Formula & Space group & Theory & Remark & ΔE$_f$ [eV per atom] & measured \\
\hline
BaAl$_2$Te$_4$ & I422 & PBE+D4 & doubtful: it includes the strain energy of another functional's geometry & -0.8 & - \\
quartz (SiO$_2$) & P3$_2$21 & TPSS & doubtful: it includes the strain energy of another functional's geometry & -2.9 & formation enthalpy -911 kJ/mol, or -3.15 eV/atom (α quartz, 298.15 K) \\
ordered Al$_{0.5}$Ga$_{0.5}$P & Cm & WC & - & -0.5 & - \\
chalcopyrite AgAlSe$_2$ & - & DFT-LDA & - & -0.6 & - \\
Ga$_2$AlP$_2$As & Cm & PET-MAD-S 1.6 (machine-learned potential) & - & -0.6 & - \\
Ti$_2$CrN$_3$ & Immm & PET-OMat-S (machine-learned potential) & - & -1.3 & - \\
LaSn$_2$ & Cmmm & GGA-PBEsol & - & -0.7 & - \\
WTeCr$_2$O$_{12}$ & P4 & GGA-PBEsol & - & -1.5 & - \\
Sn$_2$Pb$_2$SiGe$_5$ & C2 & MACE-MPA-0 (machine-learned potential) & - & 0.1 & - \\
TiOBr & Pmmn & rev-vdW-DF2 & - & -2.4 & - \\
InGa$_2$Al$_2$Sb$_5$ & R3m & PBE+D3 & doubtful: it includes the strain energy of another functional's geometry & -0.1 & - \\
ZrTi2SnS8 & Pm & PBE+D3(BJ) & - & -1.2 & - \\